DFT results

harmonic transition-state theory on RPBE//rev-vdW-DF2 predicts that the reaction SiH4* → SiH3* + H* on Ir(211) precovered with 1.6 hfac per nm² (1.82 nm² cell, hfac: hexafluoroacetylacetonate) (remark: the saddle is mainly another motion than the bond's breaking; may be too fast, as any rise to the separated fragments isn't counted; a reactant or product has no intact minimum) has a log10 of the reactive sticking coefficient at 300 °C, neglecting site blocking by the layer of -11.1.

harmonic transition-state theory on RPBE//rev-vdW-DF2 predicts that the reaction Ru(Me-amd)2(CO)2* → Ru(Me-amd)(CO)2* + Me-amd* on Ru(0001) precovered with 5.0 CH3 per nm² (1.59 nm² cell, Me-amd: N,N'-dimethylacetamidinate) (remark: any barrier to entering the layer is left out; DFT didn't follow the whole path; may be too fast, as any rise to the separated fragments isn't counted) has a log10 of the reactive sticking coefficient at 300 °C, neglecting site blocking by the layer of -30.6.

harmonic transition-state theory on rev-vdW-DF2 gives (CH3)2NNH2(a) → N(CH3)2(a) + NH2(a) on oxygen-precovered molybdenum (110) at 10.7 O nm⁻² (surface cell area 1.12 nm²) (remark: this method missed its lab check on clean surfaces' barriers; the layer has a lower arrangement that the search missed; any barrier to entering the layer is left out) a log10 of the reactive sticking coefficient at 300 °C, neglecting site blocking by the layer of 0.0.

harmonic transition-state theory on RPBE//rev-vdW-DF2 predicts that Rh(CH2CHCH2)3(a) → Rh(CH2CHCH2)2(a) + CH2CHCH2(a) on Rh(211) precovered with 7.3 × 10¹⁴ CO/cm² (surface cell area 1.78 nm²) (remark: any barrier to entering the layer is left out; may be too fast, as any rise to the separated fragments isn't counted) has a log10 of the reactive sticking coefficient at 300 °C, neglecting site blocking by the layer of -22.7.